Calculated properties

According to optB88-vdW//r2SCAN+rVV10, HfCl4 adsorbed on a full inhibitor layer of trimethoxy(propyl)silane (bound by Si(nPr)(OMe)3 + H* → SiC5H13O2* + CH4O; 2.8 per nm²), less one molecule per cell, on OH-terminated amorphous SiO<sub>2</sub> (4.1 OH nm⁻²) (1.45 nm² cell) (remark: not checked against measurements; one patch of a glass that a learned potential made; the slab has a lower form) has a molecular ΔE<sub>ads</sub> (negative for binding) of -1.33 eV. At the optB88-vdW//r2SCAN+rVV10 level, H2 adsorbed on β-Si3N4(0001) with 6.0 OH and 6.0 NH per nm², carrying the product of O-H* + MoO2(acac)2 → O-MoO2(acac)* + Hacac (1.50 nm² cell) (remark: not checked against measurements; the slab has a lower form) shows a molecular ΔE<sub>ads</sub> (negative for binding) of -0.05 eV.